Relaxed structures from a DFT study of a free-standing 0.63 nm diameter [100] nanowire of Cu3Al (Pmmn); with the a axis shorter than b, 11 atoms per repeat

They can include metastable forms, forms that only their symmetry keeps from distorting, and reference structures, such as a clean host or a free molecule. Many lattices were held, and may come from another functional.

A wire (3 Al and 8 Cu atoms), relaxed in PBEsol:
11
Lattice="4.1885 0 0 0 16.9 0 0 -8.45 14.6358" pbc="T F F"
Cu 2.094 3.774 4.723
Cu 0 5.117 4.851
Al 0 2.983 5.945
Cu 2.094 5.85 5.995
Cu 2.094 3.717 7.112
Cu 0 5.363 7.259
Al 2.094 1.716 8.39
Cu 0 3.012 8.429
Al 2.094 5.958 8.507
Cu 2.094 3.836 9.639
Cu 0 5.15 9.646

A wire (3 Al and 8 Cu atoms), relaxed in r2SCAN:
11
Lattice="4.1885 0 0 0 16.9 0 0 -8.45 14.6358" pbc="T F F"
Cu 2.094 3.771 4.728
Cu 0 5.124 4.843
Al 0 3.027 5.96
Cu 2.094 5.846 5.985
Cu 2.094 3.696 7.111
Cu 0 5.382 7.254
Al 2.094 1.708 8.401
Cu 0 2.997 8.447
Al 2.094 5.944 8.501
Cu 2.094 3.832 9.634
Cu 0 5.149 9.633
